Calculated properties

At the PBEsol level, defect chalcopyrite ZnGa2Te4 (I-4) shows an average electron effective mass of 0.33 mₑ.